- low-density a-InGaZnO4 (ρ = 5.24 g/cm³), In atom (neighbours O at 2.03, 2.06, 2.07 and 2.08 Å; nearest metal In at 3.36 Å; 5.95 Å from the defect) at an O vacancy holding one H (charge 0; as H on metal; the missing O was bonded to 2 Ga and 1 Zn; nearest metals Ga at 1.8 Å, Ga at 1.8 Å, In at 3.0 Å, Zn at 3.1 Å and Zn at 4.0 Å): r²SCAN (remark: not checked against measurements; a learned potential made the glass; this method's Ga and In couplings were 30 to 70% too small in two measured radicals; the isotropic part lacks core polarization; this form is never the stable one in HSE06) isotropic hyperfine constant A_iso of ¹¹⁵In 52.7 MHz, smallest-magnitude principal value of the ¹¹⁵In hyperfine tensor 51.9 MHz, intermediate-magnitude principal value of the ¹¹⁵In hyperfine tensor 52.0 MHz, ¹¹⁵In HFCC (largest-magnitude principal component) 54.3 MHz